Calculated properties

We ran r2SCAN+rVV10 on Cs2 I6 Na1 Nb1 (#225) and found that its formation energy is -1.24 eV/atom.

We ran r2SCAN+rVV10 on Br4 K2 Pd1 (#123) and found that its electrons per atom (filled shells, K 3p) is 6.0, its band centre from the valence band top (filled shells, K 3p) is -12.37 eV, its electrons per atom (filled shells, Pd 4d) is 8.9, its band centre from the valence band top (filled shells, Pd 4d) is -1.50 eV, its electrons per atom (filled shells, Br 4p) is 5.5 and its band centre from the valence band top (filled shells, Br 4p) is -1.94 eV.